DFT results

NiPt3TiSi3 [Cmm2] | r2SCAN (remark: doubtful: the cell and its end members may not have kept one structure) | mixing enthalpy with respect to Cmm2 Ni4TiSi3 and Cmm2 Pt4TiSi3 14.30 meV/atom
Ni3PtTiSi3 [No. 35] | PBEsol (remark: doubtful: the cell and its end members may not have kept one structure) | mixing enthalpy with respect to Cmm2 Ni4TiSi3 and Cmm2 Pt4TiSi3 42.74 meV/atom